- pseudomorphic Al0.25Ga0.75N layer on a GaN(0001) substrate, Al atom (bonded to 3 N at 1.88 to 1.90 Å; 1.9 Å from the defect's centre; 3.6 Å into the Al0.25Ga0.75N from the interface at the N face (000-1) of GaN) at an N vacancy (charge 0; spin moment 1 μB; 4.1 Å into the Al0.25Ga0.75N from the interface at the N face (000-1) of GaN) in a stack: PBEsol ΔSCF on HSE06 geometries (remark: atoms' shifts narrowly missed their lab check; one small model of the interface; the alloy is an ordered stand-in; the mean of any spin-split line; includes a move of the unpaired electrons, which photoemission may not show; the frozen core made Al's shifts 12% off in test molecules) core-level Al 2p binding-energy shift (relative to the mean line inside the Al0.25Ga0.75N without the defect) 0.03 eV
- amorphous Al2O3 on amorphous In3GaZn2O8, Al atom (bonded to 4 O at 1.74 to 1.80 Å; 4.0 Å from the defect's centre; 4.9 Å into the amorphous Al2O3 from the interface) at an O vacancy with added H (charge +3; 4.7 Å into the amorphous Al2O3 from the interface) in a stack: HSE06 ΔSCF (remark: atoms' shifts narrowly missed their lab check; one small model of the interface; includes a wider rearrangement of the stack; atoms move off their sites; the passivant doesn't stay bonded at the defect; the frozen core made Al's shifts 12% off in test molecules) core-level Al 2p binding-energy shift (relative to the same atom without the defect) 1.29 eV
- amorphous Al2O3 on monolayer WSe2, Al atom (bonded to 5 O at 1.83 to 1.99 Å; 1.8 Å from the defect's centre; 2.2 Å into the amorphous Al2O3 from the interface) at an O dangling bond (backed by one Al) (charge -1; 1.4 Å into the amorphous Al2O3 from the interface) in a stack: HSE06 ΔSCF on HSE06+D3(BJ) geometries (remark: atoms' shifts narrowly missed their lab check; one small model of the interface; includes a wider rearrangement of the stack; a bond of the stack has broken; the frozen core made Al's shifts 12% off in test molecules) core-level Al 2p binding-energy shift (relative to the mean line inside the amorphous Al2O3 without the defect) -0.04 eV
- Al2O3 on (0001)-oriented Al0.25Ga0.75N, Al atom (bonded to 1 H at 1.73 Å and 4 N at 1.93 to 1.99 Å; bonded to the added H; 4.2 Å into the Al0.25Ga0.75N from the interface at the N face (000-1) of Al0.25Ga0.75N) at interstitial H (charge -1; 4.8 Å into the Al0.25Ga0.75N from the interface at the N face (000-1) of Al0.25Ga0.75N) in a stack: HSE06 ΔSCF (remark: atoms' shifts narrowly missed their lab check; one small model of the interface; the glass has partly ordered; the frozen core made Al's shifts 12% off in test molecules) core-level Al 2p binding-energy shift (relative to the same atom without the defect) -0.66 eV